1. AlB2-type zirconium diboride, point defect O_B, substituted fraction x = 1/16: r2SCAN meta-GGA density of states within about 0.4 eV of the Fermi energy 0.163 states/eV per atom
2. CoNiSi4 (space group P4/mmm), neutral point defect V_Si, periodic cell with 24 atoms: DFT (PBE) density of states within about 0.4 eV of the Fermi energy 0.322 states/eV per atom
3. B19 TiPt (space group Pmma), point defect Ag_Pt, substituted fraction x = 1/16: DFT (PBE) density of states within about 0.4 eV of the Fermi energy 1.030 states/eV per atom
4. TiInO3 (space group R3c): AM05 density of states within about 0.4 eV of the Fermi energy 0.414 states/eV per atom